Calculated properties

* Ca2Rh3Ni (R-3m), neutral carbon interstitial (C_i), cell size N_atoms = 24: HSE12 electronic DOS in a window of about ±0.4 eV centered on the Fermi energy 0.358 states/eV per atom
* Ga2SbS4 (I4/m), (100) surface, 14.4 Å film: AM05 E_vac − EF 5.41 eV